{"formula": "Y₃Zn₂Ga", "sg": "P-3m1", "xc": "BEEF-vdW", "density of states within about 0.2 eV of the Fermi level [states/eV per atom]": 0.923}
{"formula": "La₂Cu₃Ge", "sg": "Pmm2", "xc": "GGA-PBEsol", "density of states within about 0.2 eV of the Fermi level [states/eV per atom]": 0.643, "shear modulus (Hill average) [GPa]": 21.24, "Young's modulus (Hill average) [GPa]": 58.44, "Drude plasma energy (mean over directions) [eV]": 3.086, "resistivity times mean free path, ρλ (mean over directions) [10⁻¹⁶ Ω m²]": 19.50, "Poisson's ratio (Hill average)": 0.376}
{"formula": "PtV₂Si₂", "sg": "P4/mbm", "case": "same cell size and shape as PtNi₂Si₂", "xc": "HSE", "density of states within about 0.2 eV of the Fermi level [states/eV per atom]": 0.318}
{"formula": "TaW", "sg": "Cmme", "xc": "r²SCAN", "density of states within about 0.2 eV of the Fermi level [states/eV per atom]": 0.669, "mean Fermi velocity [10⁵ m/s]": 6.095, "Drude plasma energy (mean over directions) [eV]": 7.184, "resistivity times mean free path, ρλ (mean over directions) [10⁻¹⁶ Ω m²]": 7.244}
{"formula": "W₂AuPd₃", "sg": "Pmm2", "case": "+2.4% uniaxial deformation along [001]", "xc": "HSE", "density of states within about 0.2 eV of the Fermi level [states/eV per atom]": 0.403, "energy relative to the unstrained cell [meV/atom]": 7.883, "uniaxial stress, positive in tension [GPa]": 6.744}
{"formula": "TiTa₂Ru₃", "sg": "P4/mmm", "xc": "HSE", "density of states within about 0.2 eV of the Fermi level [states/eV per atom]": 0.772}
{"formula": "YTiPO", "sg": "P4/nmm", "case": "same cell size and shape as YRuPO", "xc": "r²SCAN", "density of states within about 0.2 eV of the Fermi level [states/eV per atom]": 0.396}
{"formula": "NbRh₂Hg", "sg": "I4/mmm", "xc": "BEEF-vdW", "density of states within about 0.2 eV of the Fermi level [states/eV per atom]": 0.473, "mean Fermi velocity [10⁵ m/s]": 5.066}
{"formula": "Pd₃Pt₃GeSi₂", "sg": "P-6", "xc": "GGA-PBEsol", "density of states within about 0.2 eV of the Fermi level [states/eV per atom]": 0.190, "shear modulus (Hill average) [GPa]": 57.72, "Young's modulus (Hill average) [GPa]": 158.8, "elastic constant C11 [GPa]": 290.5, "elastic constant C12 [GPa]": 197.3, "elastic constant C13 [GPa]": 186.2}
{"formula": "ZrPdIn", "sg": "Cmcm", "xc": "AM05", "density of states within about 0.2 eV of the Fermi level [states/eV per atom]": 0.644}
{"formula": "Zr₅TiSn₂", "sg": "I4/mmm", "case": "[001], [110] shear strain component = +1.5%", "xc": "LDA (VWN)", "density of states within about 0.2 eV of the Fermi level [states/eV per atom]": 1.340}
{"formula": "Ir₃Zn", "sg": "Cmmm", "xc": "GGA-PBEsol", "density of states within about 0.2 eV of the Fermi level [states/eV per atom]": 0.839, "mean Fermi velocity [10⁵ m/s]": 4.642, "shear modulus (Hill average) [GPa]": 135.0, "Young's modulus (Hill average) [GPa]": 353.5, "Drude plasma energy (mean over directions) [eV]": 7.170, "resistivity times mean free path, ρλ (mean over directions) [10⁻¹⁶ Ω m²]": 6.026}
{"formula": "Rh₅Cd", "sg": "P4/mmm", "xc": "r²SCAN", "density of states within about 0.2 eV of the Fermi level [states/eV per atom]": 1.263}
{"formula": "InSnSb", "sg": "F-43m", "case": "same cell size and shape as AgSnSb", "xc": "r²SCAN", "density of states within about 0.2 eV of the Fermi level [states/eV per atom]": 0.552, "mean Fermi velocity [10⁵ m/s]": 12.05}
{"formula": "Ti₅Pb", "sg": "Cmmm", "xc": "BEEF-vdW", "density of states within about 0.2 eV of the Fermi level [states/eV per atom]": 1.308}
{"formula": "VWRhAg", "sg": "Pmmm", "xc": "LDA", "density of states within about 0.2 eV of the Fermi level [states/eV per atom]": 0.778, "mean Fermi velocity [10⁵ m/s]": 3.834}
{"formula": "TaO", "sg": "P4/nmm", "case": "+2.4% uniaxial deformation along [001]", "xc": "r²SCAN", "density of states within about 0.2 eV of the Fermi level [states/eV per atom]": 0.639, "mean Fermi velocity [10⁵ m/s]": 3.883}
{"formula": "Si3CGe2", "sg": "I-4m2", "case": "-3.6% uniaxial strain along [110]", "xc": "BLYP", "density of states within about 0.2 eV of the Fermi level [states/eV per atom]": 0.059, "energy relative to the unstrained cell [meV/atom]": 9.800, "uniaxial stress, positive in tension [GPa]": -4.611}
{"formula": "Zr₃S₃Se₂Te", "sg": "Cm", "case": "biaxial ε∥ = -1.5%, (001) plane", "xc": "r2SCAN+D3(BJ)-ATM", "density of states within about 0.2 eV of the Fermi level [states/eV per atom]": 0.083, "energy relative to the unstrained cell [meV/atom]": 5.239, "mean in-plane stress, positive in tension [GPa]": -2.081}
{"formula": "MoRu₂", "sg": "C2/c", "xc": "HSE", "density of states within about 0.2 eV of the Fermi level [states/eV per atom]": 0.625}
{"formula": "CaIrSn", "sg": "P4/nmm", "case": "biaxial ε∥ = +3%, (001) plane", "xc": "r2SCAN+SOC", "density of states within about 0.2 eV of the Fermi level [states/eV per atom]": 0.568, "energy relative to the unstrained cell [meV/atom]": 19.89, "mean in-plane stress, positive in tension [GPa]": 4.392}
{"formula": "ZrNbSi", "sg": "Ima2", "case": "same cell size and shape as ZrWSi", "xc": "GGA-PBEsol", "density of states within about 0.2 eV of the Fermi level [states/eV per atom]": 0.564, "Drude plasma energy (mean over directions) [eV]": 3.954, "resistivity times mean free path, ρλ (mean over directions) [10⁻¹⁶ Ω m²]": 13.54}
{"formula": "LaPdIn2Si", "sg": "Imm2", "xc": "r2SCAN+SOC", "density of states within about 0.2 eV of the Fermi level [states/eV per atom]": 0.247}
{"formula": "La₂Ru₃Pt", "sg": "R-3m", "xc": "GGA-PBEsol", "density of states within about 0.2 eV of the Fermi level [states/eV per atom]": 0.726}